{"formula": "Co2Cu3Al2", "sg": "R3m, #160", "case": "biaxially strained by +1% in the (0001) plane, cell otherwise fixed", "xc": "DFT (PBEsol)", "average nearest-neighbor distance ⟨dNN⟩ [angstrom]": 2.512, "shortest Co nearest-neighbour distance [angstrom]": 2.433, "distance from cobalt to the furthest atom in its first coordination sphere [angstrom]": 2.636}